Simulation summary

## TiPd$_5$Sb in P4/mmm, neutral vacancy on the Pd sublattice (10-fold site), supercell of 28 atoms
DFT-r2SCAN results
electronic density of states near the Fermi level (within about 0.4 eV): 0.556 states/eV per atom

## BaIrRhGa$_5$ in C2/m
DFT-r2SCAN results
ΔH$_f$: -0.58 eV per atom

## KInS(001) surface in Cmcm, film thickness 9.0 Å
r2SCAN+rVV10 results
VBM depth below vacuum: 3.95 eV

## Rh$_2$Pd in P$\bar{3}$m1, substitutional Au impurity at the Pd site, 1 in every 9 substituted
DFT-r2SCAN results
substitution energy E$_{sub}$: 0.18 eV

## MgY8S4 in C2/m, neutral C interstitial, 26-atom cell, from the pure elements
DFT-PBEsol results
remark: doubtful: it relaxed to a cell whose proportions differ from the given one's by over 8%
formation enthalpy: -0.88 eV

## SrPb$_2$F$_6$(001) surface in Immm, film thickness 18.6 Å
HLE16 results
VBM depth below vacuum: 7.87 eV

## CaRh$_6$As$_4$ in P$\bar{6}$m2, substitutional Bi impurity at the As site (9-fold site), 1 in every 12 substituted
DFT-HSE06 results
electronic density of states near the Fermi level (within about 0.4 eV): 0.351 states/eV per atom

## Nb$_4$AuSiC$_2$ in P$\bar{6}$m2, substitutional N impurity at the C site, 1 in every 8 substituted
PET-OMAD-S (machine-learned potential) results
substitution energy E$_{sub}$: -1.01 eV